## Sr2Bi2S5 (Pnma, orthorhombic), neutral S vacancy defect, S-rich regime
r²SCAN results
formation enthalpy: 1.9 eV

## Ti5Ga2C3 (R-3m, rhombohedral), neutral Ga vacancy defect, Ga-rich regime
r²SCAN results
formation enthalpy: 2.7 eV

## DyMnO3 (P63cm), neutral O vacancy, O-rich
r²SCAN results
formation enthalpy: 3.7 eV

## MnPt5Ga (P4/mmm), neutral Mn vacancy, Mn-rich
r²SCAN results
formation enthalpy: 3.2 eV

## Y2NbCo2 (Immm), neutral Y vacancy, Y-rich
r²SCAN results
formation enthalpy: 3.3 eV

## GeAs4Te7 (P-3m1, trigonal), neutral Te vacancy defect, Te-rich regime
r²SCAN+D4 results
formation enthalpy: 0.9 eV

## Ga2AlAsSe3 (Cm), neutral Al vacancy, Al-rich
r²SCAN results
formation enthalpy: 3.3 eV

## Ca2CuAg (Amm2), neutral Cu vacancy, Cu-rich
r²SCAN results
formation enthalpy: 0.3 eV

## AgInGeSe4 (I-4), neutral Se vacancy, Se-rich
HSE results
formation enthalpy: 1.9 eV

## LiCaAs (Pnma), neutral Ca vacancy, Ca-rich
r²SCAN results
formation enthalpy: 3.8 eV

## 6H-Ba3ScIr2O9, neutral O vacancy defect, O-rich regime
r²SCAN results
formation enthalpy: 3.2 eV

## Cu2GeTeS2 (Imm2, orthorhombic), neutral Te vacancy defect, Te-rich regime
r²SCAN results
formation enthalpy: 1.0 eV